According to PBEsol+D3(BJ), a (100)-oriented orthorhombic SnGeO₄ surface in Pmn2₁, no. 31 (6.2 Å film) (remark: doubtful: it includes the strain energy of another functional's geometry) has a surface energy of 1.83 J/m².
According to rev-vdW-DF2, a (010)-oriented orthorhombic MoHf surface in Cmmm, no. 65 (9.8 Å film) (remark: doubtful: it includes the strain energy of another functional's geometry) has a surface energy of 1.89 J/m².